(10-10) hexagonal SiC surface in P6₃/mmc, 7.4 Å thick layer by PBEsol => average nearest-neighbor distance ⟨d_NN⟩ 1.986 angstrom, height difference between the highest and lowest nuclei in the film 6.375 angstrom, closest atom–atom distance 1.960 angstrom
(100) tetragonal ZrCuSiP surface in P4/nmm, 7.1 Å thick layer by PBEsol => average nearest-neighbor distance ⟨d_NN⟩ 2.412 angstrom, height difference between the highest and lowest nuclei in the film 5.612 angstrom, closest atom–atom distance 2.250 angstrom
(110) pyrite-type CuSe₂ surface, 6.6 Å thick layer by PBE => average nearest-neighbor distance ⟨d_NN⟩ 2.385 angstrom, height difference between the highest and lowest nuclei in the film 6.393 angstrom, closest atom–atom distance 2.365 angstrom
(010) orthorhombic ScTaPt₂ surface in Amm2, 7.3 Å thick layer by PBEsol => average nearest-neighbor distance ⟨d_NN⟩ 2.646 angstrom, height difference between the highest and lowest nuclei in the film 6.195 angstrom, closest atom–atom distance 2.568 angstrom
(100) orthorhombic Cs₂ZrPAs surface in Immm, 5.2 Å thick layer by PBE => average nearest-neighbor distance ⟨d_NN⟩ 2.891 angstrom, height difference between the highest and lowest nuclei in the film 4.357 angstrom, closest atom–atom distance 2.353 angstrom
(111) cubic CoCu₂ surface in Fm-3m, 6.4 Å thick layer by PBE (remark: doubtful: the cells may differ in a second way, such as a distortion that only some of them made, so their differences needn't come from the stated change) => average nearest-neighbor distance ⟨d_NN⟩ 2.359 angstrom, height difference between the highest and lowest nuclei in the film 3.900 angstrom, closest atom–atom distance 2.345 angstrom
BaScGeSi, (010)-oriented slab, roughly 8 angstroms thick, using the ordered phase's crystallographic axes, outermost germanium atoms replaced by lead by PBE => average nearest-neighbor distance ⟨d_NN⟩ 2.791 angstrom, thickness between the outermost atoms 7.229 angstrom, substituent–host NN distance in the slab 2.732 angstrom
Ti3CoPd2Ge3 in Amm2, (010) surface, 17.2 Å film by PBE => average nearest-neighbor distance ⟨d_NN⟩ 2.508 angstrom, height difference between the highest and lowest nuclei in the film 15.64 angstrom, closest atom–atom distance 2.359 angstrom
(001) pyrite-type CdSe₂ surface, 13.5 Å thick layer by PBE => average nearest-neighbor distance ⟨d_NN⟩ 2.527 angstrom, height difference between the highest and lowest nuclei in the film 11.82 angstrom, closest atom–atom distance 2.398 angstrom
(100) orthorhombic RuB₂ surface in Pmmn, 14.2 Å thick layer by PBEsol => average nearest-neighbor distance ⟨d_NN⟩ 1.903 angstrom, height difference between the highest and lowest nuclei in the film 12.69 angstrom, closest atom–atom distance 1.705 angstrom
(010) orthorhombic TiNiS₂ surface in Imm2, 11.2 Å thick layer by PBEsol => average nearest-neighbor distance ⟨d_NN⟩ 2.257 angstrom, height difference between the highest and lowest nuclei in the film 12.01 angstrom, closest atom–atom distance 2.178 angstrom
(010) orthorhombic PdAuSn₈ surface in C222, 11.6 Å thick layer by PBEsol => average nearest-neighbor distance ⟨d_NN⟩ 2.770 angstrom, height difference between the highest and lowest nuclei in the film 8.597 angstrom, closest atom–atom distance 2.729 angstrom